Simulation summary

| Crystal | Case | Functional | Remark | Reaction threshold energy from thermochemistry at 0 K [eV] |
|---|---|---|---|---|
| gas-phase dissociative ionization e⁻ + HfCl3(OEt) → HfCl2(OEt)⁺ + Cl + 2 e⁻ | - | ωB97M-V//ωB97X-D3(BJ) | not checked against measurements | 12.34 |
| gas-phase ion-pair dissociation e⁻ + OsOCl₂ → OsOCl⁺ + Cl⁻ + e⁻ | - | ωB97M-V//ωB97X-D3(BJ) | not checked against measurements; a ground state's spin is unsure | 9.54 |
| gas-phase negative ion formation via e⁻ + WBr₂ → WBr + Br⁻ | - | CCSD(T)//ωB97X-D3(BJ) | not checked against measurements | 0.60 |
| gas-phase negative ion formation via e⁻ + TiOI → TiO + I⁻ | - | PBE0-D3(BJ)//ωB97X-D3(BJ) | not checked against measurements | 0.27 |
| the gas-phase dissociative electron attachment e⁻ + ZnHPh → ZnPh⁻ + H | - | r²SCAN-D4//ωB97X-D3(BJ) | not checked against measurements | 2.22 |
| the gas-phase dissociative electron attachment e⁻ + Ga(SH) → Ga⁻ + SH | - | PBE0-D3(BJ)//ωB97X-D3(BJ) | not checked against measurements; an atom's spin-orbit lowering may be too small | 3.21 |
| gas-phase dissociative ionization e⁻ + SiMe2(OSiMe3)2 → (CH3)2SiOSi(CH3)2OSi(CH3)3⁺ + CH3 + 2 e⁻ | parent molecule: octamethyltrisiloxane | ωB97M-V//ωB97X-D3(BJ) | not checked against measurements | 9.52 |
| the gas-phase ion-pair formation e⁻ + GaMe2(OH2) → GaMe2⁻ + H2O⁺ + e⁻ | - | CCSD(T)//ωB97X-D3(BJ) | not checked against measurements | 11.79 |
| gas-phase dissociative electron attachment e⁻ + GeCl4(NMe3) → GeCl3(NMe3)⁻ (as loosely held pieces) + Cl | - | PBE0-D3(BJ)//ωB97X-D3(BJ) | not checked against measurements | 0.01 |
| gas-phase ion-pair formation e⁻ + MnCpF → MnCp⁺ + F⁻ + e⁻ | - | B2GP-PLYP-D3(BJ)//ωB97X-D3(BJ) | not checked against measurements | 8.82 |
| the gas-phase dissociative electron attachment e⁻ + SnHMe → SnH⁻ + CH3 | - | PBE0-D3(BJ)//ωB97X-D3(BJ) | not checked against measurements | 1.05 |
| the gas-phase dissociative electron attachment e⁻ + SbH2(SH) → SbH(SH)⁻ + H | - | B2GP-PLYP-D3(BJ)//ωB97X-D3(BJ) | not checked against measurements | 1.13 |
| gas-phase dissociative electron attachment e⁻ + Mo(EtCp)H2 → MoH2 + EtCp⁻ | - | r²SCAN-D4//ωB97X-D3(BJ) | not checked against measurements | 1.63 |
| gas-phase dissociative electron attachment e⁻ + In(NEtMe)3 → In(NEtMe)2⁻ + NEtMe | - | PBE0-D3(BJ)//ωB97X-D3(BJ) | not checked against measurements | 0.27 |
| gas-phase dissociative electron attachment e⁻ + YH(OMe)2 → Y(OMe)2 + H⁻ | - | ωB97M-V//ωB97X-D3(BJ) | not checked against measurements | 2.27 |
| SO₂(OH)⁺ + OH + 2e⁻ channel in electron ionization of gas-phase H₂SO₄ | parent molecule: sulfuric acid | ωB97M-V//ωB97X-D3(BJ) | not checked against measurements | 13.41 |
| gas-phase negative ion formation via e⁻ + RuOF → RuF + O⁻ | - | PBE0-D3(BJ)//ωB97X-D3(BJ) | not checked against measurements; a ground state's spin is unsure | 3.52 |
| e + MoCl(CO)₅ → Cl + Mo(CO)₅+ + 2e (dissociative ionization, gas phase) | - | r²SCAN-D4//ωB97X-D3(BJ) | not checked against measurements | 11.06 |
| CuCl⁺ + C₂H₄ + 2e⁻ channel in electron ionization of gas-phase CuCl(C₂H₄) | - | B2GP-PLYP-D3(BJ)//ωB97X-D3(BJ) | not checked against measurements | 11.88 |
| the gas-phase ion-pair formation e⁻ + SiMe3(SMe) → SiMe2(SMe)⁺ + CH3⁻ + e⁻ | - | CCSD(T)//ωB97X-D3(BJ) | not checked against measurements | 9.86 |
| gas-phase DEA pathway from Ge(OH)₂ to the fragment anion OH⁻ and its neutral counterpart Ge(OH) | - | r²SCAN-D4//ωB97X-D3(BJ) | not checked against measurements | 2.85 |
| gas-phase dissociative electron attachment e⁻ + Sn(tBu)(NMe2) → Sn(tBu) + NMe2⁻ | - | PBE0-D3(BJ)//ωB97X-D3(BJ) | not checked against measurements | 2.14 |
| the gas-phase dissociative ionization e⁻ + ZnCl(OtBu) → ZnCl⁺ + OtBu + 2 e⁻ | - | ωB97M-V//ωB97X-D3(BJ) | not checked against measurements | 12.49 |
| gas-phase dissociative electron attachment e⁻ + (SiMeCl2)2 → CH3SiClSiCl2CH3⁻ + Cl | parent molecule: 1,1,2,2-tetrachloro-1,2-dimethyldisilane | CCSD(T)//ωB97X-D3(BJ) | not checked against measurements | 2.37 |
| the gas-phase ion-pair formation e⁻ + TiCl3(NMe2) → TiCl3⁻ + NMe2⁺ + e⁻ | - | B2GP-PLYP-D3(BJ)//ωB97X-D3(BJ) | not checked against measurements; a ground state's spin is unsure; the ion is taken intact, though it has a lower isomer | 10.20 |
| gas-phase negative ion formation via e⁻ + CHClI₂ → CClI₂ + H⁻ | - | ωB97M-V//ωB97X-D3(BJ) | not checked against measurements | 3.14 |
| gas-phase ion-pair formation e⁻ + CuF(dmap) → Cu(dmap)⁺ + F⁻ + e⁻ | dmap: 1-dimethylamino-2-propoxo | ωB97M-V//ωB97X-D3(BJ) | not checked against measurements | 8.20 |
| the gas-phase ion-pair formation e⁻ + CrI → Cr⁺ + I⁻ + e⁻ | - | r²SCAN-D4//ωB97X-D3(BJ) | not checked against measurements | 6.96 |
| the gas-phase dissociative ionization e⁻ + SiH2F → SiH2⁺ + F + 2 e⁻ | - | ωB97M-V//ωB97X-D3(BJ) | not checked against measurements | 14.30 |
| the gas-phase dissociative ionization e⁻ + SeOCl → SeO⁺ + Cl + 2 e⁻ | - | PBE0-D3(BJ)//ωB97X-D3(BJ) | not checked against measurements | 12.52 |
| the gas-phase dissociative ionization e⁻ + TiO(OH)2 → Ti(OH)2 + O⁺ + 2 e⁻ | - | ωB97M-V//ωB97X-D3(BJ) | not checked against measurements | 20.42 |
| gas-phase dissociative ionization e⁻ + IMe → C4H5N2 (SMILES C[N+]1=[C-][N]C=C1) + CH3⁺ + 2 e⁻ | parent molecule: 1,3-dimethylimidazol-2-ylidene | B2GP-PLYP-D3(BJ)//ωB97X-D3(BJ) | this method's mean absolute error is over its lab check's limit | 12.93 |